DFT results

[DFT-PBEsol] MgNi₇ (Fm3̄m), -1% equibiaxial strain in (001): DOS near EF (about ±0.2 eV) = 1.258 states/eV per atom, spin polarization near EF = -62.73 %, max. atomic spin moment ms = 0.440 μB, MAE (positive for easy axis) = -0.005 meV/atom, MAE per unit volume (positive for easy-axis anisotropy) = -0.068 MJ/m³, orbital moment of the most magnetic element = 0.031 μB
[DFT-HSE06] HfZrIr2Co2In2 (P-4m2): DOS near EF (about ±0.2 eV) = 0.251 states/eV per atom, spin polarization near EF = 86.76 %, max. atomic spin moment ms = 1.632 μB
[HSE03] AgAu (I4₁/amd), initial symmetry I41/amd: DOS near EF (about ±0.2 eV) = 0.244 states/eV per atom, mean Fermi speed = 13.55 10⁵ m/s
[DFT-PBEsol] WMoRuIr5 (Pmm2): DOS near EF (about ±0.2 eV) = 0.657 states/eV per atom
[DFT-HSE06] PdTa (P4/mmm): DOS near EF (about ±0.2 eV) = 0.568 states/eV per atom, mean Fermi speed = 6.499 10⁵ m/s, Hill-averaged shear modulus GH = 77.71 GPa, modulus of elasticity (Hill average) = 208.8 GPa, C11 = 397.5 GPa, C12 = 119.0 GPa
[DFT-HSE06] Rh₇Ti (Fm3̄m) (remark: doubtful: the k-mesh, or the interpolation on it, may be too coarse): DOS near EF (about ±0.2 eV) = 0.816 states/eV per atom
[MS0] W6PtRh (P4/mmm), +1% uniaxial strain along [001]: DOS near EF (about ±0.2 eV) = 0.845 states/eV per atom
[DFT-r2SCAN] BaAg2P2 (I4/mmm): DOS near EF (about ±0.2 eV) = 0.200 states/eV per atom
[DFT-r2SCAN] W₂Si (P3̄1m): DOS near EF (about ±0.2 eV) = 0.395 states/eV per atom
[DFT-r2SCAN] Al₄Cu₂Ag (Cmmm): DOS near EF (about ±0.2 eV) = 0.264 states/eV per atom
[OFR2] Ag₃Rh₅ (Pmm2): DOS near EF (about ±0.2 eV) = 1.424 states/eV per atom
[GAM] WTa4 (C2/m): DOS near EF (about ±0.2 eV) = 1.055 states/eV per atom
[DFT-PBEsol] AlLa₂Si (Amm2), -4.5% equibiaxial strain in (010): DOS near EF (about ±0.2 eV) = 0.693 states/eV per atom, E_strain = 35.40 meV/atom, mean in-plane normal stress in the tension-positive convention = -4.925 GPa
[DFT-HSE06] Co₄EuP₃ (P4/mmm): DOS near EF (about ±0.2 eV) = 0.284 states/eV per atom, spin polarization near EF = 13.81 %, max. atomic spin moment ms = 6.899 μB
[HSE12s] 3R-TaS₂ (R3m), +1% equibiaxial strain in (0001): DOS near EF (about ±0.2 eV) = 0.575 states/eV per atom
[DFT-r2SCAN] Ga₃Ni₂Mg₂ (C2/m): DOS near EF (about ±0.2 eV) = 0.282 states/eV per atom
[r2SCAN+D3(BJ)] TiSnTaS6 (P3m1), -1% uniaxial strain along [11-20]: DOS near EF (about ±0.2 eV) = 0.292 states/eV per atom, E_strain = 0.944 meV/atom, uniaxial stress σ (positive in tension) = -1.486 GPa
[DFT-PBEsol] RuIrNi3Al5 (P4mm), +3% biaxial strain in the (001) plane, other dimensions held: DOS near EF (about ±0.2 eV) = 0.446 states/eV per atom, E_strain = 26.98 meV/atom, mean in-plane normal stress in the tension-positive convention = 10.76 GPa
[SCAN] Pd₄MnW (P4/mmm) (remark: not the ground state): DOS near EF (about ±0.2 eV) = 0.474 states/eV per atom, spin polarization near EF = 3.67 %, max. atomic spin moment ms = 4.089 μB
[MS2] Bi2O2Te (I4/mmm), +1% uniaxial strain along [110]: DOS near EF (about ±0.2 eV) = 0.057 states/eV per atom
[DFT-r2SCAN] Sr2YRuO6 (P4/mmm) (remark: doubtful): DOS near EF (about ±0.2 eV) = 0.197 states/eV per atom, spin polarization near EF = -5.32 %
[DFT (LDA)] TiPt2S3Se3 (P3m1), -1.6% biaxial strain in the (0001) plane: DOS near EF (about ±0.2 eV) = 0.133 states/eV per atom
[DFT-r2SCAN] Pd7Sn3 (C2/m), +1% biaxial strain in the (001) plane: DOS near EF (about ±0.2 eV) = 0.398 states/eV per atom, E_strain = 1.633 meV/atom, mean in-plane normal stress in the tension-positive convention = 1.523 GPa
[r2SCAN+SOC] La4ZrN5 (I4/m): DOS near EF (about ±0.2 eV) = 0.195 states/eV per atom